Calculations on zirconium germanate (space group I4_1/a) with strained cells' levels (r2SCAN, without spin-orbit coupling) yield an electrons' deformation potential of 4.5 eV. With derived from displacements and Berry phases for the dielectric response (r2SCAN+U), we obtain for mcbirneyite (copper(II) orthovanadate) a lowest polar vibration of 88 cm⁻¹. With HSE06 with spin-orbit coupling, we obtain for magnesium metaborate (space group C2/c) an excess of the least direct gap over the band gap by HSE06 with spin-orbit coupling of 0.25 eV and a narrowing of HSE06's band gap by spin-orbit coupling of 0.00 eV. With r2SCAN+rVV10, from the Fermi surface, we obtain for orthorhombic LaTiO3 (space group Pnma) a mean plasma frequency of 0.55 eV.